Calculated properties

[r2SCAN] 180° domain wall on (110) in polar orthorhombic (Pca21) ZrO₂, with the tetragonal pattern kept and the polar layers in register (remark: not checked against measurements): domain-wall energy = 265.9 mJ/m², energy barrier for rigid translation of the entire wall by one step, O crossing the cation plane = 671.5 mJ/m², change in polarisation across the wall, with O crossing the cation plane = 135.9 μC/cm2
[scalar-relativistic r2SCAN] La + Bi system (two neutral atoms in free space), different orbitals for different spins, lowest state found: S² expectation value at an internuclear distance of 2.6 Å = 0.00
[scalar-relativistic PBE0] B + Ta system (two neutral atoms in free space), vs. E_cm, classical scattering on the repulsive part of V(r), lowest state found (remark: not checked against measurements): σ_MT(E = 100 eV) = 2.49 Å², σ_MT(E = 300 eV) = 1.46 Å², σ_MT(E = 1000 eV) = 0.704 Å², σ_MT(E = 3000 eV) = 0.321 Å²
[RPBE//r2SCAN+rVV10] 4H-SiC(0001) with single-bilayer steps and hydrogen passivation everywhere but the reaction site, reaction C2H2(g) → C2H2* (addition to dangling bonds; one C atom bonds to each site) at two neighbouring atoms of a step's edge (bare C and bare C), 2.62 nm² slab cell (remark: r2SCAN+rVV10 missed its lab check on barriers; a spin crossing wasn't calculated): barrier height referenced to the adsorbed state = 0.54 eV, E_TS relative to separated reactants = 0.61 eV, ΔE‡_rev = 3.98 eV, max(E_j − E_i) over all states i and later states j of the reaction path = 0.61 eV
[r2SCAN ΔSCF on r2SCAN+rVV10 geometries] Si₀.₅Ge₀.₅(100)-(2×1) with the dangling bond of every dimer atom saturated by one H, C atom (in C5H9O2; bonded to H and 2 C) of reacted acetylacetone (enol) (turned into C5H9O2 (with H from the slab, on Si)), surface coverage 0.82 nm⁻² (remark: not checked against measurements; one random arrangement of the alloy; other products may be lower): shift in carbon 1s binding energy from that of carbon bonded to hydrogen and 2 carbon atoms in acetylacetone vapour = -1.80 eV, initial-state part of the C 1s shift (relative to C bonded to H and 2 C in gaseous Hacac) = -0.23 eV, final-state (screening) part of the C 1s shift (relative to C bonded to H and 2 C in gaseous Hacac) = -1.57 eV
[r2SCAN] InGaZnO₄ (indium gallium zinc oxide) [P2/m, #10], O–Al complex (Oᵢ–Al_Zn), Ga and Zn ordered in rows, charge -1, C1 symmetry, atom: the defect's O, with 1 Al, 1 Ga and 1 Zn as neighbours (remark: further local modes may be missing): highest local vibrational mode (LVM) frequency with only this atom allowed to move = 858 cm-1, Einstein wavenumber along the intermediate principal axis (all other atoms fixed) = 459 cm-1, Einstein-oscillator wavenumber ν̃_E for one atom vibrating along its axis of smallest force constant in an otherwise rigid lattice = 269 cm-1
[RPBE on rescaled rev-vdW-DF2 geometries] Pd in place of one Ru atom in the top plane of the Ru(0001) surface (remark: the same calculation in rev-vdW-DF2 missed its lab check on pure metals): substitution energy of Pd for Ru relative to bulk Pd and bulk Ru = -0.27 eV, seg. energy (ref. like site at depth 4.2 Å, negative favors this site) = -0.74 eV
[B2GP-PLYP-D3(BJ)//ωB97X-D3(BJ)] the gas-phase dissociative ionization e⁻ + SnMe3(SiH3) → SnMe2(SiH3) + CH3⁺ + 2 e⁻ (remark: not checked against measurements): thermochemical threshold at 0 K = 12.61 eV